DFT results

| compound | case | theory | remark | work function of the uncoated surface [eV] |
|---|---|---|---|---|
| clean copper (110) surface | ordered monolayer of the phosphonic acid C8H19O3P (R-PO(OH)2 → RPO3H* + ½ H2, R = octyl), 2-molecule cell, 3.19 molecules/nm² | r2SCAN+rVV10 on rev-vdW-DF2 geometries | not checked against measurements | 4.55 |
| clean tantalum (110) surface | ordered monolayer of the carboxylic acid C7H5F9O2 (R-COOH → RCOO* + ½ H2, R = 1H,1H,2H,2H-perfluorohexyl), 1-molecule cell, 2.61 molecules/nm² | rev-vdW-DF2 | not checked against measurements | 5.02 |
| clean aluminum (111) surface | ordered monolayer of the amine C6H7N (R-NH2 → RNH2*, R = phenyl), 1-molecule cell, 3.63 molecules/nm² | optB88-vdW on rev-vdW-DF2 geometries | not checked against measurements; noisy by about 0.05 eV | 4.23 |
| clean iridium (111) surface | ordered monolayer of the carboxylic acid C7H5F9O2 (R-COOH → RCOO* + ½ H2, R = 1H,1H,2H,2H-perfluorohexyl), 2-molecule cell, 3.14 molecules/nm² | r2SCAN+rVV10 on rev-vdW-DF2 geometries | not checked against measurements | 5.65 |